First-principles data

| Formula | Symmetry | System | Method | −eΔφ across the fault, going toward the cation face (φ = electrostatic potential) [eV] |
|---|---|---|---|---|
| GaSb | F-43m, cubic | coherent (111) twin boundary, a rotation twin | PBEsol on r2SCAN geometries | -0.008 |